Calculated properties

Within SCAN, the (311) surface of K2Pt [Fm-3m] (11.3 Å film) is found to have an ionisation energy of 2.81 eV.